| Crystal | Symmetry | Theory | Remark | Lowest optical phonon at the zone centre (negative if imaginary) [cm⁻¹] |
|---|---|---|---|---|
| rhombohedral MgZr3Rh4 | R-3m | GGA-PBEsol | - | 79.38 |
| monoclinic La3IrPt | C2/m | GGA-PBEsol | - | 32.43 |
| monoclinic Sr3Pt4Ge2 | C2/m | GGA-PBEsol | - | 48.43 |
| orthorhombic LaAuAl | Imm2 | PET-MAD-S 1.6 (machine-learned potential) | - | 38.99 |
| orthorhombic K2VCl3F | Immm | GGA-PBEsol | not the ground state | 58.30 |
| tetragonal Co2Cu2Al | I4/mmm | GGA-PBEsol | - | 170.9 |
| cubic MgYPdAu | F-43m | PET-OMAD-S (machine-learned potential) | - | 66.06 |
| TaMoSi2C4 | P3m1 | GGA-PBEsol | - | 65.96 |
| trigonal MgInVCl6 | P312 | GGA-PBEsol | - | 46.57 |
| tetragonal ZrTiCoPd | P4mm | GGA-PBEsol | - | 102.5 |
| tetragonal TiNbPdZn | P4mm | PET-OMAD-S (machine-learned potential) | - | 99.83 |
| tetragonal Hg4ZnS5 | I-4m2 | Stillinger-Weber (force field) | - | 35.26 |
| tetragonal BaAu2SnSb | I-4m2 | GGA-PBEsol | - | 35.81 |
| monoclinic Ca4IrCu | C2/c | PET-OMAD-S (machine-learned potential) | - | 26.24 |
| monoclinic Ta3MoAs3P | Cm | PET-MAD-S 1.6 (machine-learned potential) | - | 111.0 |
| orthorhombic AlAsO4 | Cmmm | vdW-DF3-opt1 | - | 155.7 |
| orthorhombic Co4PdNi | Amm2 | EAM (force field) | - | 84.54 |
| orthorhombic ScTiNi | Pnma | GGA-PBEsol | - | 105.2 |
| orthorhombic SrCa5Zn6 | Cmmm | PET-OMat-S (machine-learned potential) | - | 48.41 |
| orthorhombic V5Co | Cmmm | PET-OMat-S (machine-learned potential) | - | 145.5 |
| CsTlTeSe2 | C2/m | MACE-MPA-0+D3(BJ) (machine-learned potential) | - | 18.84 |
| rhombohedral Fe4CoAl2 | R-3m | SevenNet-0 (machine-learned potential) | - | 137.7 |
| tetragonal SrPd4Si4 | I4/m | GGA-PBEsol | - | 24.88 |
| InGaTe | P3m1 | GGA-PBEsol | - | 75.04 |
| monoclinic FePtNi | C2 | GGA-PBEsol | - | 92.64 |
| tetragonal PdCrO4 | I4_1md | GGA-PBEsol | - | 65.31 |
| Co4AgAl5 | P4/mmm | GGA-PBEsol | - | 66.23 |
| Ni8Cu3 | C2/m | MACE-MPA-0 (machine-learned potential) | - | 99.18 |
| Ca4O3F2 | C2/m | GGA-PBEsol | - | 129.3 |
| tetragonal Ta5Mo4Pt | P4/mmm | GGA-PBEsol | - | 42.68 |
| tetragonal TaNi4P2 | P4_2/mnm | GGA-PBEsol | - | 94.27 |
| tetragonal Be2SeTe | I-42d | GGA-PBEsol | - | 109.8 |